[r2SCAN] Ag2ScAlO4 (P-3m1, #164): gravimetric heat capacity at constant volume (298 K) = 0.440 J/g·K